With r2SCAN+rVV10, we obtain for N4 Sc2 Se1 Si2 in P-3 a formation energy from the elements of -1.60 eV per atom.